TaWSi in Pnma
functional: DFT-r2SCAN
states at Fermi level with spin-orbit coupling: 0.52 per eV per atom
cohesive energy with spin-orbit coupling: 6.97 eV/atom

Hf₃NiSb₇ in Pnma, no. 62
functional: DFT-r2SCAN
states at Fermi level with spin-orbit coupling: 0.26 per eV per atom

Ta₃Ru₂Pt in Cmmm, no. 65
functional: DFT-r2SCAN
states at Fermi level with spin-orbit coupling: 0.80 per eV per atom
cohesive energy with spin-orbit coupling: 7.07 eV/atom

Pd₆AuZn₅ in Immm, no. 71
functional: DFT-r2SCAN
states at Fermi level with spin-orbit coupling: 0.21 per eV per atom

Nb2PTe2 in R-3m
functional: r²SCAN+rVV10
states at Fermi level with spin-orbit coupling: 0.43 per eV per atom

Ti₃Mo₃Sb₂ in R32, no. 155
functional: DFT-r2SCAN
states at Fermi level with spin-orbit coupling: 0.48 per eV per atom

Y₂IrAuAl₄ in Amm2, no. 38
functional: DFT-r2SCAN
states at Fermi level with spin-orbit coupling: 0.36 per eV per atom

Pt₅HgP in P4/mmm, no. 123
functional: DFT-r2SCAN
states at Fermi level with spin-orbit coupling: 0.41 per eV per atom

LaNiIrGe2 in P4/nmm
functional: DFT-r2SCAN
states at Fermi level with spin-orbit coupling: 0.36 per eV per atom

La₈Sb₄Te₃ in C2/m, no. 12
functional: r²SCAN+rVV10
states at Fermi level with spin-orbit coupling: 0.54 per eV per atom

BaCaPt₂Zn₂ in P3̄m1, no. 164
functional: DFT-r2SCAN
states at Fermi level with spin-orbit coupling: 0.35 per eV per atom

Mg₃Pt₄Cu in P4/mmm, no. 123
functional: DFT-r2SCAN
states at Fermi level with spin-orbit coupling: 0.24 per eV per atom
cohesive energy with spin-orbit coupling: 4.41 eV/atom

Mg₄Pt₂In₅ in P2/m, no. 10
functional: DFT-r2SCAN
states at Fermi level with spin-orbit coupling: 0.34 per eV per atom

UAsS in P4/nmm, no. 129
functional: DFT-r2SCAN
states at Fermi level with spin-orbit coupling: 0.60 per eV per atom

TlNiCrS₃ in P2₁/m, no. 11
functional: DFT-r2SCAN
states at Fermi level with spin-orbit coupling: 0.22 per eV per atom

CsCl-type ScAu
functional: DFT-r2SCAN
states at Fermi level with spin-orbit coupling: 0.63 per eV per atom